First-principles data

Formula; System; Method; Remark; Result
monoclinic HfO2(001) on amorphous SiO2; "Hf atom (bonded to 6 O at 2.07 to 2.53 Å and 1 Hf at 3.24 Å; 1.7 Å from the defect's centre; 1.4 Å into the monoclinic HfO2 from the interface) at an O vacancy (charge 0; 0.7 Å into the monoclinic HfO2 from the interface) in a stack"; r2SCAN ΔSCF on HSE06 geometries; "atoms' shifts narrowly missed their lab check; one small model of the interface; the frozen core made Hf's shifts 21% too large in test molecules"; Hf 4f binding energy shift with respect to the average peak position within the monoclinic HfO2 without the defect -0.67 eV
Hf0.5Zr0.5O2/SiO2 on Si(001); "Hf atom (bonded to 1 H at 1.82 Å and 5 O at 1.95 to 2.69 Å; bonded to the added H; 2.6 Å into the amorphous Hf0.5Zr0.5O2 from the SiO2/Hf0.5Zr0.5O2 interface nearest the channel's lower face) at interstitial H (charge -1; 1.6 Å into the amorphous Hf0.5Zr0.5O2 from the SiO2/Hf0.5Zr0.5O2 interface nearest the channel's lower face) in a stack"; PBEsol ΔSCF on HSE06 geometries; "atoms' shifts narrowly missed their lab check; one small model of the interface; includes a wider rearrangement of the stack; without the defect, a final state kept from drawing electrons into an empty level; a final state kept from drawing electrons into an empty level; the frozen core made Hf's shifts 21% too large in test molecules"; "Hf 4f binding energy shift with respect to the same atom without the defect -0.57 eV; initial-state Hf 4f binding energy shift relative to the same atom in the defect-free structure -0.49 eV; Hf 4f ΔBE, final-state part (with defect minus without, same atom) -0.08 eV"